{"formula": "LiMn2Rh3", "sg": "P4/mmm", "xc": "DFT-LDA", "average DOS within approximately ±0.2 eV of the Fermi level [states/eV per atom]": 0.899, "spin polarisation near the Fermi level [%]": 63.89, "maximum local spin moment [μ_B]": 3.036}
{"formula": "LaPdP", "sg": "P63/mmc, #194", "xc": "vdW-DF3-opt2", "average DOS within approximately ±0.2 eV of the Fermi level [states/eV per atom]": 0.316, "Voigt–Reuss–Hill shear modulus [GPa]": 47.46, "aggregate Young's modulus Y (VRH) [GPa]": 124.3, "elastic constant C11 [GPa]": 198.1, "elastic constant C12 [GPa]": 92.26, "elastic constant C13 [GPa]": 71.63}